W (space group Im-3m), solute Ru on the (110) surface, unreconstructed, with the step along [1-11], on the vicinal (5 4 -1) surface with terraces 11.6 Å wide, one Ru per 8.2 Å of step, with Ru as an adatom on the terrace | r²SCAN+rVV10 on rescaled PBEsol geometries | Ru magnetic moment 0.0 Bohr magnetons